Computed values

With PBEsol, we obtain for the (110) facet of HgGeSb2 [I-42d, no. 122] (slab thickness = 4.5 Å) an electron affinity (EA) of 4.41 eV. With BEEF-vdW, we obtain for the neutral titanium vacancy in Al2BiTiO6 [R3, no. 146] (40-atom supercell) a total magnetic moment per cell of 0.001 μ_B and a maximum local spin moment of 0.000 μ_B. Calculations on Ti2CF2 [P-3m1] with r²SCAN+D3(BJ) yield a ΔH_f of -2.44 eV atom⁻¹. Calculations on ZnAgSrSi2 [I-4m2, no. 119] with BLYP yield a near-Fermi-level density of states (DOS, window half-width ≈ 0.2 eV) of 0.240 states/eV per atom. Calculations on Al5Co6Ta [Cmmm, no. 65] with r2SCAN (remark: doubtful) yield a cell volume per atom of 11.9 A^3/atom. With r²SCAN+rVV10, we obtain for HfTiAsP [P63mc] a near-Fermi-level density of states (DOS, window half-width ≈ 0.4 eV) of 0.341 states/eV per atom. With HSE12s+SOC, we obtain for a (110)-oriented film of Zn2AuLa3 (thickness ≈ 8 Å, Hg substituted for the outermost Au) a near-Fermi-level density of states (DOS, window half-width ≈ 0.2 eV) of 0.878 states/eV per atom. Calculations on the (110) facet of CsCl-type caesium hydride (slab thickness = 13.1 Å) with PBEsol (remark: doubtful: the cell, or its vacuum, may be too small for this result) yield an electron affinity (EA) of 0.70 eV. With r2SCAN, we obtain for the (010) facet of CaRbBrI2 [P2_1/m, no. 11] (slab thickness = 4.6 Å) an E_surf of 0.15 J/m2. With PBEsol, we obtain for the (010) facet of CuNiLaCa [Amm2, no. 38] (slab thickness = 7.9 Å) a near-Fermi-level density of states (DOS, window half-width ≈ 0.2 eV) of 0.919 states/eV per atom. Calculations on a neutral titanium self-interstitial in TiZrBa2O6 [Fm-3m, no. 225] (30 atoms per supercell, pure elements as reference) with r2SCAN yield a formation energy E_f of 4.97 eV. Calculations on an ultrathin sheet of SnMnS4 [P2/m, no. 10] (2 layers thick) with HSE06 yield a maximum local spin moment of 3.573 μ_B. Calculations on Bi substituting for Te (site 3 of 4) in Nb2MoSe2Te4 [P3m1] (1 in 16) with optB88-vdW (remark: doubtful: the cells may differ in a second way, such as a distortion that only some of them made, so their differences needn't come from the stated change) yield a near-Fermi-level density of states (DOS, window half-width ≈ 0.4 eV) of 0.615 states/eV per atom. Calculations on the (110) surface of NbPdSi [Pnma] (8.1 Å film) with HSE06 yield a calculated band gap of 0.00 eV. Calculations on Al2In2ScN5 [Cm, no. 8] with PET-MAD-S 1.6+D3(BJ) (machine-learned potential) yield a ΔH_f of -1.06 eV atom⁻¹. With r2SCAN, we obtain for niobium substituting for tantalum in Zn2Ta3N [P4_132, no. 213] (1 out of 12) an a of 6.954 Å, a mean distance between the dopant and its 2 nearest neighbours of 2.187 Å and a relative change in volume per atom of 0.104 %.